First-principles data

interstitial H near the interface of pseudomorphic Ge on Si(001) (depth 7.3 Å in Ge (interface 1), bonded to 2 Ge in charge state +1 and to 1 Ge in charge state -1) was studied in HISS (remark: one site in one model; a metastable level in HSE06; a charge may be bound only by the small cell; the same calculation in HSE06 missed its lab check), where its ε(+1/0) − E_VBM, Ge equals 0.45 eV.